Calculated properties

* gas-phase silylation WH2Cp2 + SiH2Cl2 → WH(SiHCl2)Cp2 + H2: transition-state theory with Eckart tunneling on ωB97M-V//ωB97X-D3(BJ) (remark: not checked against measurements) common logarithm of the limiting high-pressure reaction probability per collision at 100 °C -25.8, common logarithm of the limiting high-pressure reaction probability per collision at 200 °C -21.7, common logarithm of the limiting high-pressure reaction probability per collision at 300 °C -19.0, common logarithm of the limiting high-pressure reaction probability per collision at 400 °C -17.0
* titanium-doped R3m InGaZnO4 with a dopant concentration of 3.1×10²¹ cm⁻³ (25% of the zinc sites), layered Ga/Zn ordering, periodically repeated neutral impurities, r2SCAN lattice of the pure host crystal, spin-orbit coupling not included: TASK on r2SCAN geometries (remark: not checked against measurements; dopant states pin the Fermi level, so the carrier count is an estimate; the valence band edge is ill-defined) energy of the lowest majority-spin VBM-derived level relative to the undoped VBM -0.977 eV, spectral weight carried by the lowest level split from the top of the valence band, for majority spin 11 %, majority-spin VB edge shift (doped − undoped), second-lowest split level -0.451 eV, majority-spin spectral weight carried by the second-lowest level arising from the splitting of the valence band maximum (VBM) 46 %, shift on doping of the third-lowest level into which the valence band edge splits (majority spin) 5.894 eV, spectral weight of the third-lowest level into which the valence band edge splits (majority spin) 20 %
* Cu/1T-HfSe2 monolayer with one upper-face Se monovacancy (one Cu atom, no substrate): RPBE on r2SCAN+rVV10 geometries (remark: the same calculation in r2SCAN+rVV10 missed its lab check) E_ads at the most favorable site, referenced to the isolated atom, positive for binding 2.75 eV, energy at the top of the pass-through barrier, relative to the atom far from the sheet -1.49 eV, energy change from an adatom on the pristine sheet to the most stable site -0.76 eV, saddle-point energy for permeation through the sheet, relative to an adatom on the pristine sheet 0.49 eV
* gaseous GeMeI, name: iodo(methyl)germanium: r2SCAN-D4//ωB97X-D3(BJ) (remark: not checked against measurements) vertical ionization potential 8.50 eV, adiabatic ionization energy 8.27 eV, EA_adiab 1.39 eV
* CHCHCHCCH(ads) on TaSi2(10-12) with Si termination: rev-vdW-DF2 sum of net atomic Bader charges over the adsorbate -2.54 e, work function change upon adsorption at one adsorbate per 1.53 nm² -0.33 eV, wavenumber of the stiffest harmonic adsorbate mode 3019 1/cm
* a-InGaZnO (In:Ga:Zn = 1:2:1), Ga atom (bonded to 5 O at 1.85 to 2.09 Å) (the higher in coupling of 2 such), pristine, quenched model 2: HSE06 on r2SCAN geometries (remark: such values missed their lab check; a learned potential made the glass) ⁷¹Ga quadrupolar coupling constant C_Q 13.1 MHz
* amorphous InGaZnO4, In atom (neighbours O at 2.11, 2.12, 2.16, 2.18, 2.30 and 2.41 Å; nearest metal Ga at 3.00 Å; 2.46 Å from the defect) at interstitial H (charge +1; as a hydroxyl; nearest metals Zn at 2.3 Å, Zn at 2.5 Å, In at 2.5 Å, In at 2.6 Å and In at 2.8 Å): r2SCAN (remark: such values missed their lab check, which had only other elements; a learned potential made the glass) C_Q(¹¹⁵In) -206 MHz, quadrupole asymmetry parameter η 0.33
* the asymmetric 59° grain boundary (-9 3 4)/(7 -1 -16) in C11b WSi2: RPBE (remark: not checked against measurements; a lower structure may exist) grain boundary energy 2.16 J m-2
* (0001)-oriented α-quartz SiO2 taken from a bare surface of siloxane bridges to a loading of 7.0 adsorbed HCl per nm², periodic surface cell, 1.44 nm² in area: r2SCAN+rVV10 (remark: a rebuilt layer, which a real surface needn't reach) mean Bader charge per added hydrogen atom bonded to 1 O 0.63 e, mean H-O bond length for added H bonded to 1 O 0.965 Å
* reaction of [NbOCl(OH)2(H2O)2] with H⁺ and Cl⁻ in water to give [NbOCl2(OH)(H2O)2] and H2O: ωB97M-V/SMD//B3LYP-D4 with 12 explicit outer waters (remark: not checked against measurements, and ωB97M-V/SMD's mean absolute error on binding constants is 1.8 log units) base-10 logarithm of the equilibrium constant at 25 °C -1.2, Δ_rG⦵(25 °C) 6.8 kJ mol⁻¹
* HfO2 on InGaZnO4 (both amorphous), O atom (bonded to 1 Ga at 1.81 Å, 1 Zn at 1.98 Å and 1 In at 2.11 Å; 6.5 Å into the amorphous InGaZnO4 from the interface) in a stack: HSE06 (remark: one small model of the interface) IAO-derived net atomic charge q(O) in the ground state -0.94 e
* vacuum-separated HfO2 (100) slab containing 8 cation planes and constructed from the tetragonal structure (space group P42/nmc), 3 adsorbed H2O per face per 37 Å² surface unit cell, indices based on a 3.6 × 3.6 × 5.2 Å unit cell: r2SCAN+rVV10 (remark: not checked against measurements; it may have no barrier to the lower form; some molecules are loosely bound and turn easily; sensitive to the arrangement of H; only metastable; the k-mesh can miss a band edge) electron affinity from the bulk CBM, averaged over both surfaces 1.38 eV
* otherwise hydrogen-covered silicon (110) face, band of the umbrella of GeH3 bonded to Si (one mode per cell) at the reacting site before the step GeH3* → GeH* + H2(g) (at two bonded surface atoms (Si-GeH3 and Si-H)), computational cell 1.3 nm² in area: PBEsol (remark: not checked against measurements; rough, from few k-points) in-plane infrared intensity I_x + I_y per cell 150 km/mol
* monoclinic gallium oxide, As_O, q = +1, 3-fold coordinated O site, host O–Ga bond lengths 1.84–1.94 Å: r2SCAN (remark: such values missed their lab check, which had only other elements) initial-state Ga 2p core-level binding energy shift relative to the pristine crystal, averaged over 2 atoms at 2.3 Å from the defect center (lower value of 2 inequivalent site types at that distance) 0.54 eV, initial-state Ga 2p core-level binding energy shift relative to the pristine crystal for an atom 2.3 Å from the defect center (higher value of 2 inequivalent site types at that distance) 0.74 eV, initial-state Ga 2p BE shift vs. the perfect crystal (avg. of 2 atoms, 3.1 Å from defect center) 0.68 eV, initial-state Ga 2p core-level binding energy shift relative to the pristine crystal for an atom 3.3 Å from the defect center 0.76 eV
* Ti3AlC(001)/m-HfO2(001)/Ti3AlC(001) stack, O atom (bonded to 2 Hf at 2.02 to 2.04 Å and 1 La at 2.45 Å; bonded to the added La; 4.9 Å into the monoclinic HfO2(001) from the electrode's outer plane) at La on Hf's site (2.8 Å into the monoclinic HfO2(001) from the electrode's outer plane) in a stack: r2SCAN ΔSCF (remark: atoms' shifts narrowly missed their lab check; one small model of the interface; the stack's own moments are left out; the oxide's binding energies are probably too high) BE(O 1s) from the Fermi level after calibration against a single measured line 531.12 eV
* the gas-phase dissociative electron attachment e⁻ + SnMe2(OMe)2 → SnMe(OMe)2 + CH3⁻: B2GP-PLYP-D3(BJ)//ωB97X-D3(BJ) (remark: not checked against measurements) E_th (thermochemical, 0 K) 2.88 eV
* a-Ta2O5 slab with 4.7 surface OH per nm², tricarbonyl(trimethylenemethane)ruthenium adsorbed on a full inhibitor layer of butanethiol (bound by BuSH + OH* → C4H9S* + H2O; 3.1 per nm²), 1.27 nm² of surface per supercell: r2SCAN+rVV10 (remark: not checked against measurements; one patch of a glass that a learned potential made; the slab has a lower form) molecular adsorption energy, E(surface + molecule) − E(surface) − E(molecule) -0.69 eV
* the reaction RuO4* → RuO3* + O* on Ru(10-15): optB88-vdW//rev-vdW-DF2 (remark: the same calculation in rev-vdW-DF2 missed its lab check; it probably has a faster way to split) activation energy from the adsorbed reactant 0.10 eV, energy of the activated complex relative to the reactant in the gas phase -6.45 eV
* an isolated pair of neutral Ni and Y atoms, lowest electronic state found, relative to the separate atoms: scalar-relativistic LDA (remark: not checked against measurements) pair interaction energy at an interatomic distance of 0.25 Å 11039.6 eV, pair interaction energy at an interatomic distance of 0.3 Å 7179.8 eV, pair interaction energy at an interatomic distance of 0.35 Å 4774.5 eV, pair interaction energy at an interatomic distance of 0.4 Å 3325.2 eV, pair interaction energy at an interatomic distance of 0.45 Å 2376.8 eV, pair interaction energy at an interatomic distance of 0.5 Å 1729.4 eV
* interstitial H in amorphous In-Ga-Zn oxide (In:Ga:Zn = 2:1:2), mean over O sites bonded to 2 Ga + 1 Zn: r2SCAN (remark: a learned potential made the glass; not checked against measurements) relative site energy versus the average O site (q = +1) 0.15 eV
* gaseous PtCl2, name: platinum dichloride: ωB97M-V//ωB97X-D3(BJ) Pt 5d character of the added electron's orbital in the geometry-optimised anion 70 %, Cl 3p character of the added electron's orbital in the geometry-optimised anion 29 %, root-mean-square (RMS) radius of the orbital occupied by the extra electron in the geometry-optimized anion 1.7 Å
* interstitial Ru in amorphous Zr2Al2O7, total cell charge +2, mean over cells of the lowest-energy site: r2SCAN (remark: this method missed its lab check; a learned potential made the glass) distance between Ru and the closest atom 2.04 Å
* bare β-Si3N4(0001), C atom (in C2H5S; bonded to 3 H and C) of reacted EtSH (split into C2H5S (on N and Si) and H (on Si)), coverage 0.67 per nm²: PBEsol ΔSCF on r2SCAN+rVV10 geometries (remark: not checked against measurements; the surface is metastable, as it has a lower form; other products may be lower) binding-energy shift of the C 1s photoelectron peak relative to C attached to 3 H and one C in gaseous ethanethiol -0.19 eV
* reaction Ru(tmm)* → Ru* + tmm* on Al-terminated RuAl(100), tmm: trimethylenemethane: harmonic transition-state theory on RPBE//rev-vdW-DF2 log10 of the rate constant of the forward reaction in s⁻¹ at 200 °C -5.5, log10 of the rate constant of the forward reaction in s⁻¹ at 300 °C -2.5, log10 of the rate constant of the forward reaction in s⁻¹ at 400 °C -0.4, log10(k_rev/s⁻¹) at 300 °C, per site at unit coverages -1.9
* CH3CH2I on Co(0001): detailed balance with unit sticking on rev-vdW-DF2 (remark: this method missed its lab check on binding energies) desorption rate constant at 200 °C, log10(k/s⁻¹) 5.3, desorption rate constant at 300 °C, log10(k/s⁻¹) 7.2, desorption rate constant at 400 °C, log10(k/s⁻¹) 8.4
* MgZn2-type Na2K, r2SCAN-relaxed structure: HSE06 (remark: a lower, magnetic state may exist) ballistic conductance per unit area across the (0001) plane 0.311 ×10¹⁵ S/m², ballistic conductance per unit area across the (10-10) plane 0.313 ×10¹⁵ S/m², ballistic conductance per unit area across the (11-20) plane 0.315 ×10¹⁵ S/m², ballistic conductance per unit area across the (10-11) plane 0.329 ×10¹⁵ S/m²
* SnS-type monolayer of SnS at the transition state of uniform polarization reversal, doped by two symmetric gates, carriers at 300 K, atoms held fixed: PBEsol (remark: not checked against measurements) electronic free energy relative to its polar form with 10×10¹³ holes per cm² -1.83 meV per 4-atom cell, electronic free energy relative to its polar form with 3×10¹³ holes per cm² 0.17 meV per 4-atom cell, electronic free energy relative to its polar form with 1×10¹³ holes per cm² 1.29 meV per 4-atom cell, electronic free energy relative to its polar form with no carriers 1.98 meV per 4-atom cell, electronic free energy relative to its polar form with 1×10¹³ electrons per cm² 1.35 meV per 4-atom cell, electronic free energy relative to its polar form with 3×10¹³ electrons per cm² 1.59 meV per 4-atom cell
* gaseous tris(N,N'-diisopropylformamidinato)yttrium (Y(iPr-fmd)3), C atom (bonded to 3 H and C; one of 12 alike), molecule in vacuo: r2SCAN ΔSCF on r2SCAN+rVV10 geometries (remark: its lab check passed, but lacked some of these elements) C 1s core-electron binding energy (CEBE) relative to vacuum after calibration to a single measured line 289.88 eV, ΔBE(C 1s) vs. gas-phase CH4 (reference C bonded to 4 H) -0.96 eV, initial-state part of BE(C 1s) − BE(1s of C bonded to 4 H in CH4 gas) 0.05 eV, electronic relaxation part of the carbon 1s XPS shift, referenced to C attached to 4 H in CH4 vapour -1.01 eV
* SiHCH2CHCH2(a) → CH2CHCH2(a) + SiH(a) at the Si-terminated CoSi2(111) surface: harmonic transition-state theory on r2SCAN+rVV10//rev-vdW-DF2 (remark: the same calculation in rev-vdW-DF2 missed its lab check on barriers) log10 of the rate constant of the forward reaction in s⁻¹ at 200 °C 4.5, log10 of the rate constant of the forward reaction in s⁻¹ at 300 °C 6.2, log10 of the rate constant of the forward reaction in s⁻¹ at 400 °C 7.4, log10(k_rev/s⁻¹) at 300 °C, per site at unit coverages 3.3
* Mo((CH3)3CN)2(N(CH3)2)2 adsorbed on Mo(110) precovered with 2.3 (CH3)3CN per nm², slab area 1.75 × 10⁻¹⁴ cm² per cell: optB88-vdW//rev-vdW-DF2 (remark: the same calculation in rev-vdW-DF2 missed its lab check on clean surfaces) adsorption energy E_ads (negative = bound) -1.72 eV, coverage-induced change in adsorption energy from the clean surface (positive if weaker) 2.96 eV
* MoH2Cp2 adsorbed on Mo/N-terminated β-Mo2N(001): optB88-vdW//rev-vdW-DF2 (remark: the same calculation in rev-vdW-DF2 missed its lab check) adsorption energy E_ads (negative = bound) -3.81 eV, formation energy (reference species: Mo(s), CH4(g), H2(g)) 7.97 eV
* amorphous ZrO2, one Kr atom, at one cell's bottleneck, in a ring of 5 Zr and 5 O atoms, centred 1.68 Å from the nearest atom of the undisturbed glass, closest contact Kr to O 2.55 Å, at the transition state: r2SCAN+rVV10 (remark: a learned potential made the glass; bonds of the glass change; a lower path may be missing) Bader topological charge of Kr 0.01 e, maximum displacement d_max of any glass atom 1.67 Å, glass-network distortion energy ΔE_dist 4.58 eV, deformation energy E_def remaining after guest removal 2.68 eV